First-principles data

DFT-r2SCAN run on LiTiO(PO4) (space group Pnnm) finished: density = 2.94 g/cm³, E_coh = 5.71 eV/atom